formula	symmetry	case	method	remark	result	measured
LuNiAs	P63/mmc	-	PBEsol+SOC	-	theoretical band gap 0.00 eV	-
Nb6CN2	P-31m, no. 162	-	HSE06 hybrid DFT	-	average volume per atom 13.4 A^3/atom	-
MnPd2O6	P-31m, no. 162	-	HSE06 hybrid DFT	-	maximum atom-resolved spin moment 3.008 Bohr magnetons	-
Sc2Ag3	I4/mmm	at 7.5 GPa	mBEEF	-	average volume per atom 18.0 A^3/atom	-
N2O	Pnma, no. 62	external pressure of 2 GPa	rVV10	-	lowest q = 0 optical phonon frequency ν_opt (minus sign if imaginary) 35.12 cm^-1	-
InGaPSb	R3m	-	GGA-PBEsol	without LO-TO splitting	top zone-centre optical mode 304 cm^-1	-
TaOs2In	Fm-3m	-	DFT-LDA	-	theoretical band gap 0.00 eV	-
Cd2MgSTe2	I-4m2, no. 119	-	rSCAN	-	theoretical direct band gap 1.558 eV	-
Au4SnGe3As4	P1	-	HSE06 hybrid DFT	-	average volume per atom 22.7 A^3/atom	-
AlNbO4	Pnc2, no. 30	-	GGA-PBEsol	-	Debye temperature (elastic) 615.8 K	-
ordered Sr0.5Ca0.5Hg2	Cm, no. 8	-	r2SCAN meta-GGA	-	average volume per atom 26.9 A^3/atom	-
BaSnO3	Cmcm	-	DD-PBE0	-	theoretical band gap 4.14 eV	BaSnO3 (cubic): band gap 2.95 eV (single crystal, indirect, undoped, optical absorption)